DFT results

We ran r²SCAN+rVV10 on Rb2LiPtF5 (No. 123) and found that its ΔEf is -2.50 eV/atom.
When Cu2WTe4 (No. 50) is calculated with r²SCAN+rVV10, the ΔEf is -0.05 eV/atom.
When LaCu2O4 (C2/c) is calculated with r²SCAN+U, the ΔEf is -1.87 eV/atom.
When Au3GeTe4 (No. 121) is calculated with r²SCAN+rVV10, the ΔEf is 0.00 eV/atom.
We ran r²SCAN+rVV10 on Cs3AgTe (No. 62) and found that its ΔEf is -0.64 eV/atom.
We ran r²SCAN+rVV10 on CsInSb (No. 12) and found that its ΔEf is -0.51 eV/atom.
When Hf2Ru (P-3m1) is calculated with DFT-PBEsol, the ΔEf is -0.32 eV/atom.
We ran DFT (r2SCAN) on Hf4C3N (No. 221) and found that its ΔEf is -1.35 eV/atom.
We ran HSEsol on Mg9Zn2GaSe12 (No. 8) and found that its ΔEf is -1.20 eV/atom.
When RbY21Co14Si14Cl14 (No. 147) is calculated with r²SCAN+rVV10, the ΔEf is -1.25 eV/atom.
We ran revTPSS on Sc2NbAlC2 (No. 194) and found that its ΔEf is -0.67 eV/atom.
When KCuSe (Pnma) is calculated with r²SCAN+rVV10, the ΔEf is -0.78 eV/atom.